compound & system & theory & remark & relative enthalpy (1T phase taken as zero) [meV/atom] \\
\hline
2H-molybdenum disulfide & 2 GPa & WC & doubtful: it includes the strain energy of another functional's geometry & -274.2 \\